Within r2SCAN meta-GGA, monoclinic Ir-In-Sn compound Ir₃In₂Sn₂ (C2/m) is found to have a mean Bader atomic volume of iridium of 21.2 Å³, a mean Bader atomic volume of indium of 18.2 Å³ and a mean Bader atomic volume of tin of 20.2 Å³. Within r2SCAN meta-GGA, tetragonal Mn-Pd-Au compound Mn₄Pd₁₅Au (P4/mmm) is found to have a volume of 15.0 Å³/atom.